DFT results

## Ag3RbCs2P2 (R-3m), temperature: 300, mass of: Cs, mass: 39.1
Boltzmann equation in r²SCAN+rVV10, with Cs's mass set to 39.1 results
Tr(κph)/3 at T = 300 K from the phonon Boltzmann equation at the r2SCAN level, with one atomic species assigned a different mass: 0.50 W/(m·K)
largest principal value of the r2SCAN BTE lattice thermal conductivity tensor at 300 K with the mass of one element artificially altered: 0.52 W/(m·K)
κ_lat along the lowest-conductivity axis (T = 300 K, BTE, r²SCAN, mass of one atomic species changed): 0.46 W/(m·K)
κ_lat anisotropy ratio (max/min) at 300 K from the r2SCAN phonon BTE with mass substitution on a single element: 1.12
direction-averaged κL at 300 K without isotope scattering (r2SCAN phonon BTE, modified atomic mass for one element): 0.50 W/(m·K)
mean fractional linewidth ⟨Γ/ω⟩ at T = 300 K from the phonon BTE (r2SCAN, one element assigned a different mass): 6.18 %

## Li2O(111) surface (Fm-3m)
r2SCAN results
surface energy σ: 0.66 J m-2

## IrRh2Te6 (C2/m)
optB86b-vdW results
net magnetic moment μ: 0.00 μB per atom

## double perovskite OsFeCa2O6, gap: G0W0
Meep, on r²SCAN with the gap of VASP's G0W0@r²SCAN results
mask ΔBF between two pitches: 16.6 nm
dense-line contrast of the mask: 99.9 %

## SnSc3B (Pm-3m)
Ziman's formula (on r²SCAN's electron-phonon coupling, with PBEsol's spin-orbit correction) results
temperature coefficient of the phonon-limited resistivity at 300 K (r2SCAN, with any spin-orbit correction): 0.422 % per K

## NaNi2H3S2O10 (C2/m), (001) surface
r²SCAN+U results
VBM depth below vacuum: 6.96 eV

## baddeleyite-type TaON
Meep, on r²SCAN+rVV10 with the gap of HSE06 results
efficiency η of a metalens zone (λ = 633 nm): 75.9 %

## AgZn2InS4 (I-42m)
r²SCAN+rVV10 results
incompressibility: 72 GPa